Ru₂Ag₂Co (R3m, No. 160) | MACE-MPA-0 (machine-learned potential) | second-order elastic constant C44: 34.32 GPa | Hill-averaged Poisson ratio: 0.319 | longitudinal wave speed cL in a polycrystal: 4.698 km s⁻¹ | vt (polycrystal): 2.422 km s⁻¹ | elastic-constant Debye temperature TD: 327.9 K
Ti2N2S (P-3m1) | HSE | second-order elastic constant C44: 110.3 GPa | Hill-averaged Poisson ratio: 0.292 | longitudinal wave speed cL in a polycrystal: 8.439 km s⁻¹ | vt (polycrystal): 4.574 km s⁻¹ | elastic-constant Debye temperature TD: 665.0 K